With r²SCAN, we obtain for Cr1 Fe4 Ga1 (Imma, No. 74) an electrons per atom (filled shells, Cr 3d) of 5.1, a band centre from the Fermi level (filled shells, Cr 3d) of -2.69 eV, an electrons per atom (filled shells, Fe 3d) of 6.7, a band centre from the Fermi level (filled shells, Fe 3d) of -2.72 eV, an electrons per atom (filled shells, Ga 4s) of 1.2 and a band centre from the Fermi level (filled shells, Ga 4s) of -7.53 eV.